Simulation summary

[HSE06] monoclinic ZrO₂, Sc_Zr-V_O complex, charge +2, spin 1/2, on the O site with 3 Zr at a mean 2.09 Å, about C1 symmetry, nucleus: Zr with 7 O at 2.03 to 2.27 Å, 2.22 Å from the atom with the most spin: net spin on the atom (in its Voronoi cell) = -0.009 electrons, net s spin on the atom (in its PAW sphere) = -0.002 electrons, net d spin on the atom (in its PAW sphere) = -0.008 electrons
[PBEsol on HSE06 geometries] monoclinic HfO₂, W_Hf-V_O complex, charge -2, spin 1, on the O site with 3 Hf at a mean 2.08 Å, about C1 symmetry, nucleus: Hf with 6 O at 2.06 to 2.38 Å and 1 W at 2.75 Å, 2.75 Å from the atom with the most spin (remark: the ground state is unsure): net spin on the atom (in its Voronoi cell) = 0.054 electrons
[HSE06] wurtzite AlN (P6₃mc), Ca_Al-Zr_Al complex, charge -1, spin 1/2, about Cs symmetry, nucleus: Zr with 5 N at 2.07 to 2.73 Å, part of the defect and with the most spin: net spin on the atom (in its Voronoi cell) = 0.538 electrons, net s spin on the atom (in its PAW sphere) = 0.039 electrons, net p spin on the atom (in its PAW sphere) = -0.003 electrons, net d spin on the atom (in its PAW sphere) = 0.371 electrons, net f spin on the atom (in its PAW sphere) = 0.001 electrons
[HSE06] 4H-SiC (P63mc), vanadium (V, which isn't a vacancy) on Si's site, 4H polytype, charge -1, spin 1, on the quasi-cubic site of Si, about C3v symmetry, nucleus: Si with 4 C at 1.88 to 1.90 Å, 4.39 Å from the atom with the most spin, mean of 3 alike: net spin on the atom (in its Voronoi cell) = 0.000 electrons
[r2SCAN on HSE06 geometries] diamond cubic Si, Au_Si-Crᵢ complex, charge -1, spin 2, about Cs symmetry, nucleus: Si with 4 Si at 2.36 Å, 6.08 Å from the atom with the most spin, mean of 2 alike (remark: sensitive to the k-mesh): net spin on the atom (in its Voronoi cell) = -0.020 electrons
[r2SCAN on HSE06 geometries] cubic GaP, V_P-Hᵢ complex, charge -1, spin 1/2, about Cs symmetry, nucleus: Ga with 1 H at 2.29 Å and 3 P at 2.39 to 2.40 Å, with the most spin: net spin on the atom (in its Voronoi cell) = 0.343 electrons
[HSE06] α-Al₂O₃, Rh_Al, charge -3, spin 1/2, about C1 symmetry, nucleus: Rh with 3 O at 2.05 to 2.12 Å and 1 Al at 2.29 Å, part of the defect and with the most spin (remark: this charge is never the stable one): net spin on the atom (in its Voronoi cell) = 0.849 electrons, net s spin on the atom (in its PAW sphere) = 0.001 electrons, net p spin on the atom (in its PAW sphere) = 0.012 electrons, net d spin on the atom (in its PAW sphere) = 0.794 electrons